GeSSe [P3m1], neutral vacancy on the S sublattice (V_S) (site 2 of 2), 24-atom simulation cell, with respect to the elemental phases | LAK (remark: doubtful: it includes the strain energy of another functional's geometry) | defect formation energy: 0.9 eV
GaAlNAs [P3m1], (11-20)-oriented surface, 5.4 Å thick layer | DFT (r2SCAN) | electron affinity: 4.5 eV
LiAg2 [P-3m1], (0001)-oriented surface, 6.9 Å thick layer | DFT (PBE) | mean distance to the nearest neighbour: 2.732 Å | distance between the film's outermost nuclei: 4.293 Å | shortest distance between two atoms: 2.732 Å
TiF4 [I4/mmm] | vdW-DF-cx | volume: 12 Å³ per atom